First-principles data

Within r²SCAN, the Zn-decorated Σ3(112)/[1-10] STGB in fcc-Ir (substituting for Ir, 5.52 solute atoms per nm²) is found to have a shortest Zn-Ir distance of 2.65 Å, a shortest Zn-Zn distance of 2.72 Å, a Bader charge of the Zn solute of 0.62 e and an expansion normal to the boundary, relative to the clean one of -0.06 Å.